compound & space group & case & functional & share of the mode's kinetic energy (on the defect's P) & share of the mode's kinetic energy (on a Ga 2.25 Å from the defect's P, the higher in share of 2 such) & share of the mode's kinetic energy (on a Ga 2.25 Å from the defect's P, the lower in share of 2 such) & angle of the motion from the c axis (for the defect's P) [degrees] \\
\hline
wurtzite GaN & #186 & vacancy on the N sublattice complexed with a P dopant on a N site, charge +3, Cs symmetry, local vibrational mode: the 2nd highest of 3, in a phonon gap & r²SCAN & 0.73 & 0.12 & 0.11 & 88 \\